La5O2NS4 (#12) was studied in DFT-r2SCAN, where its ratio of bulk modulus to shear modulus equals 2.04, its compressional wave velocity equals 5.00 km/s, its sound velocity v_T (shear mode) equals 2.72 km/s, its v_m equals 3.04 km/s, its Debye temperature T_D equals 321 K and its lower limit of lattice thermal conductivity equals 0.74 W m-1 K-1.

CuNi5S8 (copper nickel sulfide) (#216) was studied in DFT-HSE06, where its calculated band gap in one spin channel equals 1.60 eV.

intermetallic WPd6Zn (#123) was studied in DFT-r2SCAN, where its DOS at E_F equals 0.34 per eV per atom.

Y3HfAs4 (yttrium hafnium arsenide) (#65) was studied in DFT-r2SCAN, where its ρ × λ (worst axis) equals 25.8 ×10⁻¹⁶ Ω m².

Rb2ScInTe4 (I-42m) was studied in r2SCAN+rVV10, where its density-of-states mass of conduction electrons equals 5.4 m_e, its effective conduction band density of states (300 K) equals 3.2e+20 cm^-3, its CB1–CB2 separation equals 0.39 eV, its m_h equals 1.5 m_e, its hole DOS effective mass equals 1.5 m_e and its valence-band effective DOS at 300 K equals 4.6e+19 cm^-3.

Ta3SeCl7 (#156) was studied in r2SCAN+rVV10, where its atomic volume equals 22.8 Å3/atom.

Within DFT-r2SCAN, CrMnSi2 (P21) is found to have a DOS at E_F of 0.20 per eV per atom.

Y3O (yttrium oxide) (#167) was studied in DFT-r2SCAN, where its minimum Y–O interatomic distance equals 2.46 Å.

TmBi2O4Cl (#123) was studied in r2SCAN shifted to the HSE06 gap, where its refractive index perpendicular to the c axis at 589 nm equals 2.31 and its real part of the refractive index for E ∥ c at 589 nm equals 2.25.

H-NdBO3 was studied in DFT-r2SCAN, where its average Nd Bader charge equals 2.30 e, its average B Bader charge equals 2.41 e and its average O Bader charge equals -1.57 e.

Within DFT-r2SCAN, Mg8Pd2Sn (C2/m) is found to have a Pd 4d orbital occupancy per atom of 9.7, a Pd 4d-band center vs. E_F (occupied states) of -3.60 eV, a Sn 5s orbital occupancy per atom of 1.8, a Sn 5s-band center vs. E_F (occupied states) of -7.50 eV, a Sn 5p orbital occupancy per atom of 4.3 and a Sn 5p-band center vs. E_F (occupied states) of -2.63 eV.

Within r2SCAN+rVV10, Ba2ScPuS6 (barium scandium plutonium sulfide) (#14) is found to have a minimum Sc–S interatomic distance of 2.55 Å, a minimum Pu–S interatomic distance of 2.58 Å and a minimum Ba–S interatomic distance of 3.15 Å.

Within DFT-r2SCAN, Ce2AgO2S2 (#164) is found to have a Ce magnetic moment of 0.51 μB and an O magnetic moment of -0.03 μB.

Gd3U2O10 (gadolinium uranium oxide) (#8) was studied in r2SCAN+U, where its valence-band effective DOS at 300 K equals 1.3e+21 cm^-3, its energy separation to the next valence band of the same spin equals 1.01 eV and its energy separation between the spin-up and spin-down valence-band maxima equals 0.91 eV.

Within r2SCAN+rVV10, CaHfBi2 (R-3m) is found to have an unscreened plasma energy of the conduction electrons of 2.51 eV, a lowest principal unscreened plasma frequency of 2.04 eV, a lowest plasmon energy of 14.21 eV, a fraction of incident sunlight absorbed by an opaque specimen of 56 %, a visible light transmittance of a 10 nm film of 44 % and an energy width ΔE of the hyperbolic window of 0.00 eV.

Within DFT-r2SCAN, Ba6AgSi2 (barium silver silicide) (#71) is found to have an enthalpy of formation of -0.29 eV per atom.